Compound & Symmetry & Method & Remark & ω$_{max}$(Γ) [1/cm] \\
\hline
YScTeO$_6$ & P$\bar{3}$1c, trigonal & r²SCAN & without LO-TO splitting & 734 \\